Simulation summary

bare W(110) surface, reaction Ru(EtCp)2 → Ru(EtCp)* + EtCp* (Ru(EtCp)2 = bis(ethylcyclopentadienyl)ruthenium) at a full inhibitor layer of pyridine (bound by pyridine → C5H4N* + ½ H2; 4.7 per nm²), in-plane cell area 1.48 nm² | optB88-vdW//r2SCAN+rVV10 (remark: not checked against measurements; from a constrained structure, not a true saddle; the inhibitors move aside, over an unknown barrier) | transition-state energy (relative to the separated reactants) 7.24 eV | activation barrier (from the adsorbed state) 8.13 eV | shift of the transition-state energy by the inhibitor (inhibited less uninhibited surface, each at its best site) 10.00 eV
non-crystalline SiO2 with 4.1 surface OH groups per square nanometer, reaction O-[C4H12NSi]* + Zr(NMe2)4 → O-Zr(NMe2)3* + [C4H12NSi]NMe2 (Zr(NMe2)4 = tetrakis(dimethylamido)zirconium) at a full inhibitor layer of bis(dimethylamino)dimethylsilane (bound by SiMe2(NMe2)2 + H* → SiC4H12N* + C2H7N; 2.1 per nm²), in-plane cell area 1.45 nm² | optB88-vdW//r2SCAN+rVV10 (remark: not checked against measurements; an unconfirmed saddle; one patch of a glass that a learned potential made; the slab has a lower form) | transition-state energy (relative to the separated reactants) 0.91 eV | activation barrier (from the adsorbed state) 1.91 eV